Computed values

Compound & Case & Functional & Remark & Total energy relative to the AbC AbC-stacked bilayer [meV per unit cell] & Vertical distance between the nearest atomic planes of adjacent layers [Å] & ΔV (top vacuum − bottom vacuum) [mV] & Interlayer shear frequency ω$_S$ in the rigid-layer model [cm-1] & Interlayer breathing frequency ω$_{LB}$ in the rigid-layer model [cm-1] & net number of electrons transferred per unit area from the lower layer to the upper layer [×10¹² cm⁻²] \\
\hline
SnSSe/HfSe$_2$ van der Waals bilayer in AbC BcA stacking, upper SnSSe layer with Se facing HfSe$_2$, S facing vacuum and Sn in between & bottom-up stacking notation, uppercase anions, strained into a commensurate 1×1 cell & r2SCAN+rVV10 & not checked against measurements & 11.90 & 3.228 & -367.8 & 12.0 & 27.6 & 2.10 \\